{"formula": "cell of 16 MgO formula units in the NaCl structure with 4 Be substituting for Mg", "case": "one quasi-random cell, (001) film at -1% biaxial strain, space group P1, pseudocubic axes a ≤ b, single domain at 0 K and fixed strain", "xc": "r2SCAN+rVV10 with PBEsol's Born charges and ε∞", "remark": "this method missed its lab check; r2SCAN+rVV10 misses the rise in permittivity seen in real (Be,Mg)O films", "lowest principal value of the static dielectric constant κ": 8.21, "middle eigenvalue of the static dielectric tensor": 9.07, "static dielectric constant κ along the highest-permittivity principal axis": 11.6}
{"formula": "TiO₂ in the anatase structure with Ti-site substitution of 1 Zr per 8 f.u.", "case": "(101) film at -2% biaxial strain, space group Cm, the ideal anatase cell's axes, single domain at 0 K and fixed strain", "xc": "r2SCAN+rVV10 with PBEsol's Born charges and ε∞", "remark": "this method missed its lab check; the cell is polar, so this may be a frozen ferroelectric's response", "lowest principal value of the static dielectric constant κ": 22.4, "middle eigenvalue of the static dielectric tensor": 43.7, "static dielectric constant κ along the highest-permittivity principal axis": 65.3}
{"formula": "superlattice of alternating rutile TiO₂ and HfO₂ layers in the (100) orientation", "case": "5 and 1 cation planes in turn, stress-free, space group P2, the ideal rutile cell's axes, single domain at 0 K and fixed strain", "xc": "PBEsol", "remark": "the same calculation in r2SCAN+rVV10 missed its lab check; the rutile cell can't hold a distortion that may lower it; functionals disagree on whether it's polar; the cell is polar, so this may be a frozen ferroelectric's response; undoped rutile TiO2 comes out much too soft", "lowest principal value of the static dielectric constant κ": 88.8, "middle eigenvalue of the static dielectric tensor": 111, "static dielectric constant κ along the highest-permittivity principal axis": 129}
{"formula": "a (111) superlattice of perovskite SrTiO3 and BaTiO3", "case": "2 and 2 cation planes in turn, stress-free, space group Cm, pseudocubic axes a ≤ b ≤ c, single domain at 0 K and fixed strain", "xc": "LDA", "remark": "the same calculation in r2SCAN+rVV10 missed its lab check; the cell is polar, so this may be a frozen ferroelectric's response; omits the quantum motion that keeps real SrTiO3 non-polar", "lowest principal value of the static dielectric constant κ": 122, "middle eigenvalue of the static dielectric tensor": 223, "static dielectric constant κ along the highest-permittivity principal axis": 314}
{"formula": "rutile TiO₂ supercell (8 formula units) with 1 Hf substituting for Ti", "case": "film orientation (110), coherent with MoO₂ substrate, space group Cm (No. 8), ideal rutile basis with a ≤ b, single domain, temperature 0 K, constant strain", "xc": "LDA", "remark": "the same calculation in r2SCAN+rVV10 missed its lab check; for one orientation of the dopants; the cell is polar, so this may be a frozen ferroelectric's response; undoped rutile TiO2 comes out much too soft", "lowest principal value of the static dielectric constant κ": 31.9, "middle eigenvalue of the static dielectric tensor": 67.3, "static dielectric constant κ along the highest-permittivity principal axis": 77.1}
{"formula": "8-formula-unit SrTiO₃ perovskite supercell with 6 Y substituted for Sr and 6 Al for Ti", "case": "one quasi-random cell, stress-free, space group Pm, pseudocubic axes a ≤ b ≤ c, single domain at 0 K and fixed strain", "xc": "LDA", "remark": "the same calculation in r2SCAN+rVV10 missed its lab check; omits the quantum motion that keeps real SrTiO3 non-polar", "lowest principal value of the static dielectric constant κ": 19.8, "middle eigenvalue of the static dielectric tensor": 22.1, "static dielectric constant κ along the highest-permittivity principal axis": 24.6}
{"formula": "anatase TiO2 with 1 Y for Ti and 1 interstitial H in 8 formula units", "case": "lowest arrangement found, stress-free, space group P1, the ideal anatase cell's axes a ≤ b, single domain at 0 K and fixed strain", "xc": "PBEsol", "remark": "the same calculation in r2SCAN+rVV10 missed its lab check; functionals disagree over twofold along one direction; the cell is polar, so this may be a frozen ferroelectric's response", "lowest principal value of the static dielectric constant κ": 24.9, "middle eigenvalue of the static dielectric tensor": 44.7, "static dielectric constant κ along the highest-permittivity principal axis": 109}
{"formula": "rutile TiO2 with 2 Ga for Ti and 1 Mo for Ti in 8 formula units", "case": "lowest arrangement found, stress-free, space group Imm2, the ideal rutile cell's axes a ≤ b, single domain at 0 K and fixed strain", "xc": "r2SCAN+rVV10 with PBEsol's Born charges and ε∞", "remark": "this method missed its lab check; the cell is polar, so this may be a frozen ferroelectric's response; undoped rutile TiO2 comes out much too soft", "lowest principal value of the static dielectric constant κ": 25.8, "middle eigenvalue of the static dielectric tensor": 57.7, "static dielectric constant κ along the highest-permittivity principal axis": 138}
{"formula": "(In + Ta)-doped rutile TiO₂ (8-f.u. cell, Ti sites substituted with 2 In and 2 Ta)", "case": "lowest arrangement found, stress-free, space group Ima2, the ideal rutile cell's axes a ≤ b, single domain at 0 K and fixed strain", "xc": "LDA", "remark": "the same calculation in r2SCAN+rVV10 missed its lab check; undoped rutile TiO2 comes out much too soft", "lowest principal value of the static dielectric constant κ": 31.6, "middle eigenvalue of the static dielectric tensor": 82.9, "static dielectric constant κ along the highest-permittivity principal axis": 161}
{"formula": "rutile TiO₂ supercell (8 formula units) containing 1 interstitial H plus 1 Al substituting for Ti", "case": "(110) layer lattice-matched by strain to SnO₂, lowest in energy of the arrangements tried, space group P1, parent rutile cell axes with a ≤ b, single domain under constant strain at 0 K", "xc": "PBEsol", "remark": "the same calculation in r2SCAN+rVV10 missed its lab check; the cell is polar, so this may be a frozen ferroelectric's response; undoped rutile TiO2 comes out much too soft", "lowest principal value of the static dielectric constant κ": 46.7, "middle eigenvalue of the static dielectric tensor": 53.1, "static dielectric constant κ along the highest-permittivity principal axis": 66.4}
{"formula": "rutile TiO2 with 1 Er for Ti and 1 interstitial H in 8 formula units", "case": "lowest arrangement found, stress-free, space group P1, the ideal rutile cell's axes a ≤ b, single domain at 0 K and fixed strain", "xc": "PBEsol", "remark": "the same calculation in r2SCAN+rVV10 missed its lab check; the cell is polar, so this may be a frozen ferroelectric's response; undoped rutile TiO2 comes out much too soft", "lowest principal value of the static dielectric constant κ": 30.2, "middle eigenvalue of the static dielectric tensor": 78.3, "static dielectric constant κ along the highest-permittivity principal axis": 110}
{"formula": "superlattice of alternating rutile TiO₂ and SiO₂ layers in the (100) orientation", "case": "alternating 5 and 1 cation planes, relaxed to zero stress, space group P2/m, ideal rutile axes, single-domain response at constant strain and 0 K", "xc": "r2SCAN+rVV10 with PBEsol's Born charges and ε∞", "remark": "this method missed its lab check; undoped rutile TiO2 comes out much too soft", "lowest principal value of the static dielectric constant κ": 48.6, "middle eigenvalue of the static dielectric tensor": 86.6, "static dielectric constant κ along the highest-permittivity principal axis": 176}
{"formula": "8-formula-unit BaTiO₃ perovskite supercell with 1 Y substituted for Ti and 1 F for O", "case": "lowest-energy config. found, stress = 0, SG P1, pseudocubic a ≤ b ≤ c, single domain, 0 K, const. strain", "xc": "LDA", "remark": "the same calculation in r2SCAN+rVV10 missed its lab check; the cell is polar, so this may be a frozen ferroelectric's response", "lowest principal value of the static dielectric constant κ": 33.6, "middle eigenvalue of the static dielectric tensor": 38.7, "static dielectric constant κ along the highest-permittivity principal axis": 49.3}
{"formula": "(In + Sb)-doped rutile TiO₂ (8-f.u. cell, Ti sites substituted with 2 In and 2 Sb)", "case": "lowest arrangement found, stress-free, space group C2/m, the ideal rutile cell's axes a ≤ b, single domain at 0 K and fixed strain", "xc": "r2SCAN+rVV10 with PBEsol's Born charges and ε∞", "remark": "this method missed its lab check; a very soft mode makes the permittivity uncertain along one axis; functionals disagree over twofold along one direction; functionals disagree on whether it's polar; undoped rutile TiO2 comes out much too soft", "lowest principal value of the static dielectric constant κ": 18.7, "middle eigenvalue of the static dielectric tensor": 26.1, "static dielectric constant κ along the highest-permittivity principal axis": 2270}
{"formula": "Ruddlesden-Popper phase Sr₅Ti₄O₁₃", "case": "(001) film clamped to the lattice of SrRuO3, space group Cc, the ideal Ruddlesden-Popper cell's axes a ≤ b, single domain at 0 K and fixed strain", "xc": "PBEsol", "remark": "the same calculation in r2SCAN+rVV10 missed its lab check; functionals disagree on whether it's polar; the cell is polar, so this may be a frozen ferroelectric's response; its symmetry isn't settled", "lowest principal value of the static dielectric constant κ": 48.3, "middle eigenvalue of the static dielectric tensor": 281, "static dielectric constant κ along the highest-permittivity principal axis": 464}
{"formula": "rutile TiO₂ supercell (8 formula units) with 1 Ge substituting for Ti", "case": "film orientation: (001), biaxial strain: 0%, SG: C2/m, axes: ideal rutile cell, a ≤ b, T: 0 K, single domain, constant strain", "xc": "r2SCAN+rVV10 with PBEsol's Born charges and ε∞", "remark": "this method missed its lab check; undoped rutile TiO2 comes out much too soft", "lowest principal value of the static dielectric constant κ": 116, "middle eigenvalue of the static dielectric tensor": 137, "static dielectric constant κ along the highest-permittivity principal axis": 154}
{"formula": "perovskite SrHfO3 with 1 Al for Hf and 1 Ta for Hf in 8 formula units", "case": "lowest arrangement found, stress-free, space group P-1, pseudocubic axes a ≤ b ≤ c, single domain at 0 K and fixed strain", "xc": "LDA", "remark": "the same calculation in r2SCAN+rVV10 missed its lab check", "lowest principal value of the static dielectric constant κ": 27.1, "middle eigenvalue of the static dielectric tensor": 28.2, "static dielectric constant κ along the highest-permittivity principal axis": 54.8}
{"formula": "anatase TiO2 with 2 Sc for Ti and 1 O vacancy in 8 formula units", "case": "lowest arrangement found, stress-free, space group P1, the ideal anatase cell's axes a ≤ b, single domain at 0 K and fixed strain", "xc": "PBEsol", "remark": "the same calculation in r2SCAN+rVV10 missed its lab check; the anatase cell is probably only metastable; the anatase cell is partly reconstructed", "lowest principal value of the static dielectric constant κ": 15.3, "middle eigenvalue of the static dielectric tensor": 19.1, "static dielectric constant κ along the highest-permittivity principal axis": 27.5}
{"formula": "rutile TiO₂ supercell (8 formula units) containing 1 interstitial H plus 1 Al substituting for Ti", "case": "(110) layer lattice-matched by strain to RuO₂, lowest in energy of the arrangements tried, space group P1, parent rutile cell axes with a ≤ b, single domain under constant strain at 0 K", "xc": "r2SCAN+rVV10 with PBEsol's Born charges and ε∞", "remark": "this method missed its lab check; a very soft mode makes the permittivity uncertain normal to the film; the cell is polar, so this may be a frozen ferroelectric's response; undoped rutile TiO2 comes out much too soft", "lowest principal value of the static dielectric constant κ": 56.5, "middle eigenvalue of the static dielectric tensor": 154, "static dielectric constant κ along the highest-permittivity principal axis": 238}
{"formula": "perovskite CaTiO3", "case": "(110) film at -2% biaxial strain, space group Pnma, pseudocubic axes a ≤ b, single domain at 0 K and fixed strain", "xc": "r2SCAN+rVV10 with PBEsol's Born charges and ε∞", "remark": "this method missed its lab check; a very soft mode makes the permittivity uncertain normal to the film; functionals disagree over twofold along one direction; r2SCAN+rVV10 overestimates undoped CaTiO3's permittivity", "lowest principal value of the static dielectric constant κ": 77.8, "middle eigenvalue of the static dielectric tensor": 385, "static dielectric constant κ along the highest-permittivity principal axis": 680}
{"formula": "a (111) superlattice of rock-salt MgO and BeO", "case": "5 and 1 cation planes in turn, stress-free, space group C2/m, pseudocubic axes a ≤ b ≤ c, single domain at 0 K and fixed strain", "xc": "r2SCAN+rVV10 with PBEsol's Born charges and ε∞", "remark": "not checked against measurements; r2SCAN+rVV10 misses the rise in permittivity seen in real (Be,Mg)O films", "lowest principal value of the static dielectric constant κ": 8.33, "middle eigenvalue of the static dielectric tensor": 9.90, "static dielectric constant κ along the highest-permittivity principal axis": 10.8}
{"formula": "a (110) superlattice of perovskite SrTiO3 and BaTiO3", "case": "1 and 3 cation planes in turn, stress-free, space group Pm, pseudocubic axes a ≤ b, single domain at 0 K and fixed strain", "xc": "PBEsol", "remark": "the same calculation in r2SCAN+rVV10 missed its lab check; the cell is polar, so this may be a frozen ferroelectric's response; omits the quantum motion that keeps real SrTiO3 non-polar", "lowest principal value of the static dielectric constant κ": 44.9, "middle eigenvalue of the static dielectric tensor": 82.7, "static dielectric constant κ along the highest-permittivity principal axis": 109}
{"formula": "superlattice of alternating rutile TiO₂ and SiO₂ layers in the (001) orientation", "case": "3 and 1 cation planes in turn, stress-free, space group Amm2, the ideal rutile cell's axes a ≤ b, single domain at 0 K and fixed strain", "xc": "r2SCAN+rVV10 with PBEsol's Born charges and ε∞", "remark": "this method missed its lab check; the cell is polar, so this may be a frozen ferroelectric's response; undoped rutile TiO2 comes out much too soft", "lowest principal value of the static dielectric constant κ": 43.3, "middle eigenvalue of the static dielectric tensor": 45.9, "static dielectric constant κ along the highest-permittivity principal axis": 83.1}
{"formula": "TiO₂ with a rutile-type crystal structure", "case": "(111)-oriented film with 50% of the coherent strain on IrO₂, C2/m symmetry, axes of the ideal rutile cell, a ≤ b, monodomain at 0 K and fixed strain", "xc": "LDA", "remark": "the same calculation in r2SCAN+rVV10 missed its lab check; its symmetry isn't settled; undoped rutile TiO2 comes out much too soft", "lowest principal value of the static dielectric constant κ": 109, "middle eigenvalue of the static dielectric tensor": 245, "static dielectric constant κ along the highest-permittivity principal axis": 489}